DFT results

| crystal | symmetry | system | functional | remark | static dielectric constant ε$_0$ | experiment |
|---|---|---|---|---|---|---|
| MgZnS$_2$ | Pna2$_1$, no. 33 | -0.5% equibiaxial strain in (001) | r²SCAN | - | 7.3 | - |
| LaLiO$_2$ | R$\bar{3}$m, no. 166 | - | r²SCAN | - | 14.3 | - |
| LiCu3TiTe4 | P-43m | - | r²SCAN | - | 9.6 | - |
| wurtzite zinc sulphide | - | [0001]–[1$\bar{1}$00] shear strain: +1.5% | r²SCAN | - | 8.4 | unstrained ZnS (phase not stated): static permittivity = 8.6 |
| magnesium orthosilicate (Mg$_2$SiO$_4$) | P$\bar{3}$m1, no. 164 | [1$\bar{1}$00] axis strained by +2.4%, remaining dimensions unchanged | GGA-PBEsol | - | 8.8 | unstrained Mg2SiO4 (forsterite, Pnma): static permittivity = 6.2 (298 K) |
| CaGeTe2 | R-3m | at 2 GPa | GGA-PBEsol | - | 34.6 | - |
| Ca$_2$MgO$_3$ | P$\bar{3}$m1, no. 164 | - | r²SCAN | - | 13.7 | - |
| Cs$_2$MoO$_2$S$_2$ | C2/c, no. 15 | -1.2% equibiaxial strain in (001) | r²SCAN | - | 6.0 | - |
| Li$_2$RbPSe$_3$S | Cm, no. 8 | - | GGA-PBEsol | - | 7.9 | - |
| ZnAl$_2$SnN$_4$ | I$\bar{4}$, no. 82 | - | r²SCAN | - | 9.6 | - |
| RbCsI$_2$O$_6$ | Pm, no. 6 | - | GGA-PBEsol | - | 8.3 | - |
| TlHfS2Cl | P21/m | -3% uniaxial strain along [010] | GGA-PBEsol | doubtful | 24.8 | - |